Simulation summary

At the transition-state theory on r²SCAN+rVV10 level, the reaction [C4H9S]* + ZnEt2 → Et* + [C4H9S]ZnEt (ZnEt2 = diethylzinc) at a full inhibitor layer of butanethiol (bound by BuSH → C4H9S* + ½ H2; 5.6 per nm²) on pristine TiN(100) (1.78 nm² supercell, gas pressure 10 Pa) (remark: not checked against measurements; from a constrained structure, not a true saddle; the products lie above the transition state; the reference layer relaxed to a lower form; the top may be a constrained point on the way into the layer; with estimated vibrations) shows a log10 γ (γ = reaction probability per collision) at 250 °C of -19.4.

At the transition-state theory on optB88-vdW//r²SCAN+rVV10 level, the reaction [C3H4F3S]* + HfCl4 → Cl* + [C3H4F3S]HfCl3 at a full inhibitor layer of CF3C2H4SH (bound by CF3C2H4SH → C3H4SF3* + ½ H2; 6.1 per nm²) on bare Cu(111) (1.48 nm² cell, gas at 10 Pa) (remark: not checked against measurements; a higher saddle may lie on the way; a surface atom is drawn up, over an unknown barrier; an inhibitor lifts off the surface, over an unknown barrier; from a constrained structure, not a true saddle; the products lie above the transition state; with estimated vibrations) shows an Arrhenius activation energy at 250 °C, relative to the adsorbed state of 2.08 eV, a lg(k/s⁻¹) for the reaction starting from the adsorbed state, 250 °C of -7.3 and a log10 γ (γ = reaction probability per collision) at 250 °C of -20.7.

According to HSE06-D3(BJ)//r²SCAN+rVV10, (cyclopentadienyl)tris(dimethylamido)zirconium adsorbed on a full inhibitor layer of aniline (bound by aniline + OH* → C6H6N* + H2O; 4.2 per nm²), less one molecule per cell, on amorphous HfO2 with 6.7 OH per nm² (1.19 nm² cell) (remark: not checked against measurements; one patch of a glass that a learned potential made) has a molecular adsorption energy (negative if bound) of -0.87 eV.

According to r²SCAN+rVV10, WF6 adsorbed on bare W(110) (1.13 nm² cell) (remark: a lower, reacted state exists) has a d_min(F_molecule–W_surface) of 2.09 Å, a minimum distance between tungsten atoms of the molecule and surface tungsten atoms of 2.84 Å, a maximum W-F bond strain in the molecule on adsorption of 12 % and a Bader net charge of the adsorbate of -1.28 e.

According to transition-state theory on r²SCAN+rVV10, the reaction O-H* + TiI4 → O-TiI3* + HI at a full inhibitor layer of (dimethylamino)trimethylsilane (bound by SiMe3(NMe2) + H* → SiC3H9* + C2H7N; 2.8 per nm²), less one molecule per cell, on amorphous SiO2 surface with an OH density of 4.1 nm⁻² (1.45 nm² supercell, gas pressure 10 Pa) (remark: not checked against measurements; one patch of a glass that a learned potential made; the slab has a lower form; with estimated vibrations) has a log₁₀ of the net reaction rate per surface site (s⁻¹) at 250 °C, side reactions ignored of -3.6, a log₁₀ of the net reaction rate per surface site (s⁻¹) at 400 °C, side reactions ignored of -3.0 and a log₁₀ of the net reaction rate per surface site (s⁻¹) at 550 °C, side reactions ignored of -2.5.

At the RPBE//r²SCAN+rVV10 level, the reaction Rh(acac)3 → C15H20O6Rh* + H* (by C-H scission; Rh(acac)3 = tris(acetylacetonato)rhodium) on bare Ru(0001) (1.57 nm² cell) (remark: r2SCAN+rVV10 missed its lab check on barriers) shows a transition-state energy relative to the separated reactants of 1.51 eV.